Computed values

[TASK on r2SCAN+rVV10 geometries] a shorted capacitor of wurtzite Al0.67Sc0.33N (0001) between Ti-ended TiN(111) electrodes, 8 cation planes thick, ordered alloy with zigzag chains of the rarer cation, rock-salt TiN strained to fit the film, abrupt single-domain model, with Pt in place of the metal of the electrode's first plane at its top interface (remark: not checked against measurements; the electrode is strained by up to 5.6%; an electrode reconstructed): ΔΦBn (mean of top and bottom interfaces, up minus down polarization) = -0.24 eV